Computed values

OH-terminated amorphous SiO₂ (4.1 OH nm⁻²), HfCl4 adsorbed on a full inhibitor layer of HCOOH (bound by HCOOH + OH* → CHO2* + H2O; 4.1 per nm²), less one molecule per cell,, 1.45 nm² supercell
functional: transition-state theory on rev-vdW-DF2//r2SCAN+rVV10
remark: not checked against measurements; one patch of a glass that a learned potential made; the slab has a lower form; with estimated vibrations
Arrhenius activation energy of molecular desorption (250 °C): 0.89 eV
log10 of the rate constant of molecular desorption in s⁻¹ (150 °C): 7.1
log10 of the rate constant of molecular desorption in s⁻¹ (250 °C): 9.2
log10 of the rate constant of molecular desorption in s⁻¹ (350 °C): 10.5